Simulation summary

DFT (PBEsol) gives Co3Pt2Si10 (#12) a mean distance from the Pt site to its 8 nearest neighbours of 2.477 Å.